Simulation summary

Compound	System	Functional	Remark	Quadrupole coupling C_Q of ¹⁷O [MHz]
amorphous InGaZnO₄	O atom (bonded to 2 Ga and 1 Zn at 1.85 to 2.00 Å), pristine, quenched model 6	HSE06 on r²SCAN geometries	such values missed their lab check; a learned potential made the glass	4.97